DFT results

CGa$_{2}$V$_{6}$ (space group Immm, No. 71) was studied in PBEsol, where its calculated band-gap energy equals 0.00 eV.
Within LDA, In$_{3}$Sb$_{2}$ (space group P$\bar{3}$m1, No. 164) is found to have a density of states within about 0.2 eV of the Fermi energy of 0.346 states/eV per atom.
KTlInNbTe4 (space group I222) was studied in PBEsol (remark: doubtful), where its mean high-frequency relative permittivity equals 11.07 and its polarization-averaged long-wavelength refractive index equals 3.327.
sodium metathioantimonite (NaSbS$_{2}$) (space group C2/c, No. 15) was studied in PET-MAD-S 1.6 (machine-learned potential), where its heat of formation equals -0.84 eV/atom.
Within HSE06+D3(BJ), Bi$_{3}$S$_{3}$SbTe$_{3}$ (space group Pm, No. 6) is found to have a heat of formation of -0.33 eV/atom.
Within r2SCAN, ClLuMoO$_{4}$ (space group P$\bar{1}$, No. 2) (remark: without LO-TO splitting) is found to have a highest phonon wavenumber at q = 0 (without LO–TO splitting) of 969 cm⁻¹.
Ni$_{2}$PdPtSi$_{2}$ (space group P4mm, No. 99) (+0.8% strain applied along the [001] axis) was studied in PBEsol, where its resistivity ρ at 300 K equals 11.9 micro-ohm cm.
Within PBEsol, Ge$_{2}$SSnTe$_{3}$ (space group Cm, No. 8) is found to have an atomic volume of 27.6 Å³/atom.